VAlO<sub>3</sub> [R3c, no. 161], treated as non-magnetic; DFT-PBEsol; D(E) averaged from about 0.2 eV below to about 0.2 eV above E<sub>F</sub> 0.953 states/eV per atom
ordered LaMg<sub>1.5</sub>Cd<sub>2.5</sub> [Amm2, no. 38]; vdW-DF-C09; E<sub>f</sub> -0.2 eV per atom